{"compound": "GeAsSe", "space_group": "Pnna", "system": "interstitial Co", "method": "r²SCAN+rVV10", "distance from the Co atom to its nearest neighbour, Se (charge +2) [Å]": 2.44, "distance from the Co atom to its nearest neighbour, As (charge +1) [Å]": 2.37, "distance from the Co atom to its nearest neighbour, Ge (charge 0) [Å]": 2.27, "distance from the Co atom to its nearest neighbour, Ge (charge -1) [Å]": 2.34}
{"compound": "cadmoselite (CdSe)", "system": "substitutional Co on the Cd site", "method": "HSE06 hybrid DFT", "distance from the Co atom to its nearest neighbour, Se (charge 0) [Å]": 2.47, "displacement of the Co atom from the lattice site (charge 0) [Å]": 0.02}